Calculated properties

Within TPSS, the (11-20) face of ordered Mg<sub>0.5</sub>Zn<sub>0.5</sub>O (R-3m) (film 8.9 angstroms in thickness) is found to have an electron affinity of 3.31 eV.
Within PBE0@PBE, the (110) surface of AlN (F-43m) (12.4 Å film) is found to have an electron affinity of 2.22 eV. As measured, AlN (phase not stated) has an electron affinity of 1.9 eV (clean surface, approximate).
Within r2SCAN+D4, the (10-10) surface of Na2ThF6 (P-62m) (20.7 Å film) is found to have an electron affinity of 1.09 eV.
Within LDA, a sheet of Bi2Te3 (R-3m) (1 layer) is found to have an electron affinity of 4.65 eV. In experiments on Bi2Te3 (R-3m), the electron affinity is 5.2 eV.